First-principles data

AsO3Y (space group #160) by r2SCAN => per-atom electron population of the occupied O(2p) states 4.9, oxygen 2p band centre (filled states only, valence band top at zero) -2.17 eV
GeInPt (space group #12) by r2SCAN => DOS at the Fermi level 0.32 per eV per atom
As2Ca3F (space group #15) by r2SCAN => theoretical band gap 1.03 eV
AgNa3Pu2S6 (space group #12) by r2SCAN => E_form -1.51 eV atom⁻¹